Calculated properties

| formula | symmetry | case | method | remark | result |
|---|---|---|---|---|---|
| BaTiF6(11-20) slab | R-3m | film thickness 7.4 Å | HISS+SOC | doubtful: it includes the strain energy of another functional's geometry | γ_surf 0.18 J m-2 |
| Sc3InN4 | I4/mmm | - | r2SCAN | - | formation enthalpy -1.62 eV/atom |
| Mg2TeS | Cm | - | PBEsol | - | electron effective mass m* 0.24 m_e |
| ordered Ba0.25Sr0.75SbH | P1 | - | HSE06 | - | computed band-gap energy 0.40 eV |
| Au3SnSb2 | I4/mmm | Mg substituting for Sn, on 1 of 5 sublattice sites | r2SCAN | - | substitution energy -0.58 eV |
| AuAgSn2 | P21/m | - | PET-OMat-S (machine-learned potential) | without LO-TO splitting | top zone-centre optical mode 124 1/cm |
| Fe6Al3InSi6 | P1 | - | MS2 | doubtful: it includes the strain energy of another functional's geometry | formation enthalpy -0.27 eV/atom |
| orthorhombic MgSiN2 | - | Re substituting for Mg, x_Re = 12.5% | PBEsol | - | M_tot per cell 1 μ_B |